Computed values

[HSE06@PBE] Al4Sb3P (P-43m), +2% uniaxial strain along [111]: calculated band gap = 1.33 eV
[GGA-PBEsol] GaAl2As3 (Imm2), at 1.5 GPa: calculated band gap = 1.30 eV
[DFT-LDA] Sn4Ge3Si5 (Cm, #8), +1% (010) biaxial strain: volume = 27.0 Å³ per atom
[PBE+U] CoZnO2 (P3m1, #156), P3m1 chemical order, 17% hetero-pairs: magnetic moment = 0.75 μB per atom
[SCAN] CoRu2Si6 (Immm, #71): density of states within about 0.2 eV of the Fermi level = 0.290 states/eV per atom
[PET-OMat-S (machine-learned potential)] Hf2ZrMoN4 (P2/m): lowest optical phonon at the zone centre (negative if imaginary) = -98.52 cm⁻¹
[WC] SnPb4CGe4 (R3m, #160): density of states within about 0.2 eV of the Fermi level = 0.216 states/eV per atom
[GGA-PBEsol] ScGe2NbO8 (I-4, #82), uniaxially strained by +1% along [001]: mean transverse strain = -0.208 %